Calculated properties

According to LDA, ordered AlTeCl0.5I0.5 (P1) has a theoretical band-gap energy of 1.74 eV. According to HSE12s, a sheet of Hf4NbS10 (C2/m) (2L) has a mean density of states in a window of roughly ±0.2 eV centred on EF of 0.176 states/eV per atom. At the r2SCAN+rVV10 level, O_i[0] in Sr4HfCoO8 (Cmmm) (28-atom supercell, referenced to the pure elements) (remark: doubtful: it includes the strain energy of another functional's geometry) shows an energy of formation of 0.27 eV. At the r2SCAN level, the MgRh4Ge6 (001) surface (I-42m) (t_film = 4.5 Å) shows a workfunction of 5.00 eV. At the r2SCAN level, Si_N (site 3 of 4) in ordered Y3Sc0.5In0.5N4 (P2/m) (1 in every 16 substituted) shows a lattice constant a of 6.076 Å, a lattice constant b of 3.470 Å, a lattice constant c of 11.27 Å, a mean dopant-site bond length (CN = 6) of 2.613 Å and an atomic volume change ΔΩ/Ω0 of 4.766 %. According to HSE06, Va_C[0] (site 3 of 4) in Ti5V3C4 (Cm) (supercell size: 36 atoms) has a mean density of states in a window of roughly ±0.4 eV centred on EF of 0.492 states/eV per atom. At the r2SCAN level, YIrGe (Pnma) shows a mean density of states in a window of roughly ±0.4 eV centred on EF of 0.371 states/eV per atom. At the r2SCAN level, the La2AgGa2 (100) surface (P4/mbm) (t_film = 10.6 Å) shows a workfunction of 2.99 eV. At the PBEsol level, the CsClF (110) surface (I4/mmm) (t_film = 6.0 Å) shows a surface formation energy of 0.09 J/m^2. At the PET-OMat-S (machine-learned potential) level, Si_S (site 7 of 7) in Ag4CdGe2S7 (Cc) (1 in every 14 substituted) shows a ΔE_sub of 2.10 eV. According to PBEsol, Mg2Ag3PdAl4 (P1) has an E_form of -0.26 eV per atom. At the PET-OMAD-S (machine-learned potential) level, Li substituting for Ag in Ta8Ag (I4/mmm) (1 in 5) shows a ΔE_sub of 0.55 eV. At the PBEsol level, the (100) surface of TaMo3 (C2/m) (7.9 Å film) shows a workfunction of 4.12 eV. At the MACE-MPA-0 (machine-learned potential) level, Ba2HfNbO6 (Fm-3m) shows a G_VRH of 79.74 GPa, an aggregate Young's modulus Y (VRH) of 203.9 GPa, an elastic tensor component C11 of 285.6 GPa, an elastic tensor component C12 of 87.69 GPa, an elastic tensor component C44 of 69.00 GPa and a ν_VRH of 0.279. According to r2SCAN, Sb_Bi (11-fold site) in a sheet of CuBi (1 in every 16 substituted) has a lattice constant a of 4.240 Å, a lattice constant b of 5.112 Å, a thickness between the outermost atoms of 4.988 Å, a mean dopant-site bond length (CN = 11) of 3.102 Å and a change in the in-plane area per atom of -0.328 %. According to r2SCAN, SmRu3B2 (P6/mmm) (remark: doubtful: the cell isn't fully relaxed) has a mean density of states in a window of roughly ±0.4 eV centred on EF of 0.940 states/eV per atom, a spin polarization P close to the Fermi level of 46.94 % and a maximum local spin moment of 5.411 μB. At the HSE06 level, Pb5SnS3Se3 (P3m1) shows a theoretical maximum bandgap in the neighbourhood of the Fermi energy of 0.626 eV and a theoretical highest occupied to lowest unoccupied eigenvalue gap of 0.626 eV. At the HSE06 level, the ordered Cd0.2Hg0.4Zn0.4Se (100) surface (I-4m2) (t_film = 4.2 Å) shows a VBM depth below vacuum of 5.94 eV. According to r2SCAN+SOC, a neutral Sc vacancy (site 5 of 5) in MgSc14Hf (P4/mmm) (32-atom cell, from the pure elements) (remark: doubtful: it includes the strain energy of another functional's geometry) has an energy of formation of 1.96 eV. At the r2SCAN+D3(BJ) level, ordered Hf0.6Zr0.4Se1.2Te0.8 (P3m1) shows a lattice constant a of 3.839 Å and a lattice constant c of 32.23 Å. At the r2SCAN level, the Ni2ZnAl2 (0001) surface (P-3m1) (t_film = 9.7 Å) shows a mean density of states in a window of roughly ±0.2 eV centred on EF of 0.441 states/eV per atom. According to TASK, a sheet of TaTe3 (P21/m) (1 layer) has a workfunction of 4.27 eV. At the HSE06 level, S_O (next to 2 Sn) in Ba3ScSn2O9 (P-3m1) (1 in every 18 substituted) shows a ΔE_sub of 2.49 eV. According to r2SCAN, Va_Ir[0] in CaIr2SiGe (I4mm) (supercell size: 25 atoms) has a mean density of states in a window of roughly ±0.4 eV centred on EF of 0.314 states/eV per atom.